With r2SCAN on HSE06 geometries, we obtain for a defect pair of a missing N atom and a substitutional Sc impurity at the Ga site in GaN (charge -1, spin 1, about Cs symmetry, nucleus: Ga with 3 N at 1.99 to 2.01 Å, 2.89 Å from the atom with the most spin, mean of 2 alike) (remark: the ground state is unsure) an e²qQ/h for ⁶⁹Ga of -12.3 MHz and a spin density integrated over the atom's Voronoi cell of 0.264 electrons.